Task: estimate the r2SCAN+rVV10 result for a surface Al atom (bonded to 3 O, and to F of the adsorbate; 0.7 Å above the adsorbate-free surface's top heavy atom) beside reacted CF2 (split into CF (on Al and O) and F (on Al)) on clean α-Al2O3(0001) (0.73 nm⁻² coverage) (remark: other products may be lower).
Answer: shortest Al–O bond length 1.72 angstrom, maximum Al–O bond length 2.01 angstrom and Al(surface)-F(adsorbate) bond distance 1.65 angstrom